Calculated properties

A-type lanthanum(III) oxide, Zr at the La position (Zr_La), charge 0, spin 1/2, about Cs symmetry, nucleus: La with 7 O at 2.36 to 2.69 Å, 4.02 Å from the atom with the most spin, mean of 2 alike / r²SCAN on HSE06 geometries (remark: hardly checked against measurements for such a metal; this charge is never the stable one; the isotropic part lacks core polarization) / ¹³⁹La Fermi contact hyperfine coupling 12.0 MHz / anisotropic HF constant b of ¹³⁹La (defined by A∥ = a + 2b) 0.62 MHz